wurtzite AlN (P63mc), S on N's site next to Si on Al's site, charge +1, spin 1/2, about Cs symmetry, nucleus: Al with 4 N at 1.88 to 1.94 Å, 2.65 Å from the atom with the most spin, mean of 2 alike by HSE => e²qQ/h of ²⁷Al 3.53 MHz, EFG asymmetry (Vxx − Vyy)/Vzz 0.53, net unpaired spin inside the atomic Voronoi polyhedron 0.077 electrons, s-projected spin magnetization within the atom's PAW sphere -0.001 electrons, p-orbital spin population in the atom's PAW sphere 0.007 electrons, integrated d spin density inside the atomic PAW sphere 0.012 electrons
alpha-alumina (R-3c), Ge–Si complex (GeAl–SiAl), charge -1, spin 1/2, about C3 symmetry, nucleus: Al with 6 O at 1.87 to 2.07 Å, 2.87 Å from the atom with the most spin by HSE (remark: this charge is never the stable one) => e²qQ/h of ²⁷Al 3.76 MHz, EFG asymmetry (Vxx − Vyy)/Vzz 0.00, net unpaired spin inside the atomic Voronoi polyhedron 0.064 electrons, s-projected spin magnetization within the atom's PAW sphere 0.004 electrons, p-orbital spin population in the atom's PAW sphere 0.009 electrons, integrated d spin density inside the atomic PAW sphere 0.007 electrons